{"formula": "NbNi5Pd3", "sg": "Imm2", "xc": "DFT-PBEsol", "volume per atom [Å3/atom]": 12.5}
{"formula": "MgHg2Zn2Te5", "sg": "C2, No. 5", "xc": "DFT-r2SCAN", "energy relative to the I-4m2 ordering [meV/atom]": 0.432}
{"formula": "CaHfN2", "sg": "R-3m", "case": "P2/m order", "xc": "RPA@r2SCAN", "energy relative to the R-3m ordering [meV/atom]": -0.184}
{"formula": "Sc2S3", "sg": "Fddd, No. 70", "case": "+1.2% biaxial strain in the (001) plane", "xc": "DFT-HSE06", "calculated minimum direct band gap [eV]": 2.045, "harmonic average of the effective mass of holes over crystal directions [m_0]": 0.439, "strain energy [meV/atom]": 2.394, "half-trace of the in-plane stress tensor (compression negative) [GPa]": 1.472, "measured": "unstrained Sc2S3 (Fddd): band gap 2.8 eV"}
{"formula": "Ti6Cr7", "sg": "R-3m", "xc": "DFT-PBEsol", "volume per atom [Å3/atom]": 13.5}
{"formula": "Zn2VSe4", "sg": "I-4, No. 82", "xc": "MACE-MPA-0 (machine-learned potential)", "volume per atom [Å3/atom]": 25.3}
{"formula": "C6H3Cl2NO2", "sg": "P2_1/m, No. 11", "case": "at 2 GPa", "xc": "rVV10", "remark": "without LO-TO splitting", "top zone-centre optical mode [cm^-1]": 3160}
{"formula": "HfFe4Zr", "sg": "F-43m, No. 216", "case": "-1% uniaxial strain along [001]", "xc": "DFT (LDA)", "remark": "doubtful", "volume per atom [Å3/atom]": 13.0}
{"formula": "LiCuBi2O2S2", "sg": "P-4m2", "xc": "MACE-MPA-0+D3(BJ) (machine-learned potential)", "remark": "without LO-TO splitting", "top zone-centre optical mode [cm^-1]": 437}
{"formula": "Zr2OsCo", "sg": "R-3m, No. 166", "case": "+3% biaxial strain in the (110) plane, other dimensions held", "xc": "SevenNet-0 (machine-learned potential)", "remark": "not the ground state", "strain energy [meV/atom]": 34.20, "half-trace of the in-plane stress tensor (compression negative) [GPa]": 10.02}
{"formula": "Ti3Co7", "sg": "C2/m, No. 12", "xc": "DFT-PBEsol", "near-Fermi-level density of states (DOS, window half-width ≈ 0.2 eV) [states/eV per atom]": 1.105}
{"formula": "Ho2CN2O2", "sg": "P-3m1", "xc": "DFT-HSE06", "remark": "doubtful: the cells may be in different spin or electronic states, so their differences needn't come from the stated change", "calculated energy gap [eV]": 5.10}